Q: What does r2SCAN+U give for double perovskite NiMnSc2O6 (T = 300 K)?
A: The lattice thermal conductivity κL is 4.9 W/mK, the kL (no isotope scattering) is 4.9 W/mK, the phonon thermal conductivity for a grain size of 100 nm is 3.8 W/mK, the lattice thermal diffusivity αL is 1.6 mm²/s, the heat capacity at constant volume (Cv) is 3.14 MJ/(m³ K) and the heat-capacity-weighted anharmonic phonon linewidth as a percentage of frequency is 2.6.

Q: What does r2SCAN+U give for Mn2FeCr3O8 (manganese iron chromium oxide) in R-3m, no. 166 (T = 300 K)?
A: The a-axis lattice thermal conductivity is 26 W/mK, the lattice thermal conductivity along the b axis is 26 W/mK and the lattice thermal conductivity along [001] is 26 W/mK.

Q: What does r2SCAN meta-GGA give for DyMoB4 (dysprosium molybdenum boride) in Pbam, no. 55 (T = 300 K)?
A: The a-axis lattice thermal conductivity is 30 W/mK, the lattice thermal conductivity along the b axis is 28 W/mK and the lattice thermal conductivity along [001] is 36 W/mK.

Q: What does r2SCAN meta-GGA give for CaYCuTeS2 in Cmcm, no. 63 (T = 300 K)?
A: The lattice thermal conductivity κL is 2.9 W/mK, the kL (no isotope scattering) is 2.9 W/mK, the phonon thermal conductivity for a grain size of 100 nm is 2.2 W/mK, the lattice thermal diffusivity αL is 1.8 mm²/s, the heat capacity at constant volume (Cv) is 1.59 MJ/(m³ K) and the heat-capacity-weighted anharmonic phonon linewidth as a percentage of frequency is 2.3.

Task: estimate the r2SCAN+rVV10 result for Sr6P3N in R-3, no. 148 (T = 300 K).
Answer: lattice thermal conductivity κL 2.4 W/mK, kL (no isotope scattering) 2.5 W/mK, phonon thermal conductivity for a grain size of 100 nm 1.6 W/mK, lattice thermal diffusivity αL 2.0 mm²/s, heat capacity at constant volume (Cv) 1.25 MJ/(m³ K) and heat-capacity-weighted anharmonic phonon linewidth as a percentage of frequency 2.3

Q: What does r2SCAN meta-GGA give for Mn2InCr3Se8 in R-3m (at 300 K)?
A: The lattice thermal conductivity κL is 6.7 W/mK, the kL (no isotope scattering) is 6.8 W/mK, the phonon thermal conductivity for a grain size of 100 nm is 3.3 W/mK, the lattice thermal diffusivity αL is 3.9 mm²/s, the heat capacity at constant volume (Cv) is 1.73 MJ/(m³ K) and the heat-capacity-weighted anharmonic phonon linewidth as a percentage of frequency is 0.89.

Task: estimate the r2SCAN+U result for Ca3Mn2Si3O12 in I4_1/a, no. 88 (T = 300 K).
Answer: lattice thermal conductivity κL 2.8 W/mK, kL (no isotope scattering) 2.8 W/mK, phonon thermal conductivity for a grain size of 100 nm 2.3 W/mK, lattice thermal diffusivity αL 1.1 mm²/s, heat capacity at constant volume (Cv) 2.62 MJ/(m³ K) and heat-capacity-weighted anharmonic phonon linewidth as a percentage of frequency 1.9

Q: What does r2SCAN meta-GGA give for cobalt diphosphide (CoP2) in P2_1/c, no. 14 (T = 600 K)?
A: The lattice thermal conductivity κL is 25 W/mK, the kL (no isotope scattering) is 25 W/mK, the phonon thermal conductivity for a grain size of 100 nm is 17 W/mK, the lattice thermal diffusivity αL is 8.4 mm²/s, the heat capacity at constant volume (Cv) is 3.03 MJ/(m³ K) and the heat-capacity-weighted anharmonic phonon linewidth as a percentage of frequency is 0.42.

Task: estimate the r2SCAN+U result for GaCrO3 in C2/c (at 300 K).
Answer: a-axis lattice thermal conductivity 22 W/mK, lattice thermal conductivity along the b axis 28 W/mK and lattice thermal conductivity along [001] 37 W/mK

Task: estimate the r2SCAN+U result for FeGe(BO3)2 in P-1, no. 2 (T = 600 K).
Answer: a-axis lattice thermal conductivity 8.6 W/mK, lattice thermal conductivity along the b axis 8.5 W/mK and lattice thermal conductivity along [001] 6.0 W/mK

Task: estimate the r2SCAN+rVV10 result for Ba2CaSe3 (barium calcium selenide) in P-3m1, no. 164 (T = 600 K).
Answer: a-axis lattice thermal conductivity 1.9 W/mK, lattice thermal conductivity along the b axis 1.9 W/mK and lattice thermal conductivity along [001] 1.9 W/mK

Task: estimate the r2SCAN+rVV10 result for Rb2PdTe2 (rubidium palladium telluride) in Immm, no. 71 (T = 300 K).
Answer: a-axis lattice thermal conductivity 2.9 W/mK, lattice thermal conductivity along the b axis 1.2 W/mK and lattice thermal conductivity along [001] 1.1 W/mK

Q: What does r2SCAN meta-GGA give for Zr9S2 (zirconium sulfide) in I4_1/amd, no. 141 (T = 300 K) (remark: metallic, and in good metals electrons carry most of the heat; the lattice part leaves out scattering by electrons, so may be too high)?
A: The a-axis lattice thermal conductivity is 4.5 W/mK, the lattice thermal conductivity along the b axis is 4.5 W/mK and the lattice thermal conductivity along [001] is 4.0 W/mK.

Task: estimate the r2SCAN meta-GGA result for BaGa12O19 in P63mc (at 600 K).
Answer: a-axis lattice thermal conductivity 2.2 W/mK, lattice thermal conductivity along the b axis 2.2 W/mK and lattice thermal conductivity along [001] 1.9 W/mK

Task: estimate the r2SCAN+rVV10 result for PbBi2Po2S2 in R-3m, no. 166 (T = 300 K).
Answer: a-axis lattice thermal conductivity 1.3 W/mK and lattice thermal conductivity along the b axis 1.3 W/mK

Q: What does r2SCAN meta-GGA give for Y5Ru2O12 (yttrium ruthenium oxide) in C2/m, no. 12 (T = 600 K)?
A: The a-axis lattice thermal conductivity is 4.7 W/mK, the lattice thermal conductivity along the b axis is 6.8 W/mK and the lattice thermal conductivity along [001] is 4.0 W/mK.

Q: What does r2SCAN meta-GGA give for orthorhombic indium vanadate (T = 600 K)?
A: The lattice thermal conductivity κL is 5.5 W/mK, the kL (no isotope scattering) is 5.5 W/mK, the phonon thermal conductivity for a grain size of 100 nm is 3.7 W/mK, the lattice thermal diffusivity αL is 2.0 mm²/s, the heat capacity at constant volume (Cv) is 2.77 MJ/(m³ K) and the heat-capacity-weighted anharmonic phonon linewidth as a percentage of frequency is 3.4.

Q: What does r2SCAN meta-GGA give for CoGaV3Se8 (cobalt gallium vanadium selenide) in R3m, no. 160 (T = 300 K)?
A: The lattice thermal conductivity κL is 5.5 W/mK, the kL (no isotope scattering) is 5.6 W/mK, the phonon thermal conductivity for a grain size of 100 nm is 2.8 W/mK, the lattice thermal diffusivity αL is 2.9 mm²/s, the heat capacity at constant volume (Cv) is 1.88 MJ/(m³ K) and the heat-capacity-weighted anharmonic phonon linewidth as a percentage of frequency is 1.1.

Q: What does r2SCAN+rVV10 give for Ca2LaInTe4 (calcium lanthanum indium telluride) in P2/m, no. 10 (T = 300 K)?
A: The lattice thermal conductivity κL is 2.7 W/mK, the kL (no isotope scattering) is 2.8 W/mK, the phonon thermal conductivity for a grain size of 100 nm is 2.0 W/mK, the lattice thermal diffusivity αL is 2.3 mm²/s, the heat capacity at constant volume (Cv) is 1.19 MJ/(m³ K) and the heat-capacity-weighted anharmonic phonon linewidth as a percentage of frequency is 1.8.

Task: estimate the r2SCAN+U result for CoInTeO6 in P312, no. 149 (T = 300 K).
Answer: lattice thermal conductivity κL 20 W/mK, kL (no isotope scattering) 20 W/mK, phonon thermal conductivity for a grain size of 100 nm 10 W/mK, lattice thermal diffusivity αL 7.5 mm²/s, heat capacity at constant volume (Cv) 2.65 MJ/(m³ K) and heat-capacity-weighted anharmonic phonon linewidth as a percentage of frequency 0.64

Task: estimate the r2SCAN meta-GGA result for erbium disilicate (Er2Si2O7) in C2/m, no. 12 (T = 600 K).
Answer: lattice thermal conductivity κL 4.0 W/mK, kL (no isotope scattering) 4.0 W/mK, phonon thermal conductivity for a grain size of 100 nm 3.0 W/mK, lattice thermal diffusivity αL 1.4 mm²/s, heat capacity at constant volume (Cv) 2.88 MJ/(m³ K) and heat-capacity-weighted anharmonic phonon linewidth as a percentage of frequency 3.9

Q: What does r2SCAN meta-GGA give for RhSbTe in P213 (at 300 K)?
A: The lattice thermal conductivity κL is 16 W/mK, the kL (no isotope scattering) is 17 W/mK, the phonon thermal conductivity for a grain size of 100 nm is 8.9 W/mK, the lattice thermal diffusivity αL is 9.3 mm²/s, the heat capacity at constant volume (Cv) is 1.76 MJ/(m³ K) and the heat-capacity-weighted anharmonic phonon linewidth as a percentage of frequency is 0.24.

Task: estimate the r2SCAN meta-GGA result for Sm2Sn2O7 in Fd-3m (at 300 K).
Answer: lattice thermal conductivity κL 5.0 W/mK, kL (no isotope scattering) 5.1 W/mK, phonon thermal conductivity for a grain size of 100 nm 2.8 W/mK, lattice thermal diffusivity αL 2.1 mm²/s, heat capacity at constant volume (Cv) 2.45 MJ/(m³ K) and heat-capacity-weighted anharmonic phonon linewidth as a percentage of frequency 3.0

Q: What does r2SCAN meta-GGA give for KErO2 (potassium erbium oxide) in R-3m, no. 166 (T = 600 K)?
A: The lattice thermal conductivity κL is 4.6 W/mK, the kL (no isotope scattering) is 4.6 W/mK, the phonon thermal conductivity for a grain size of 100 nm is 3.7 W/mK, the lattice thermal diffusivity αL is 1.8 mm²/s, the heat capacity at constant volume (Cv) is 2.56 MJ/(m³ K) and the heat-capacity-weighted anharmonic phonon linewidth as a percentage of frequency is 4.4.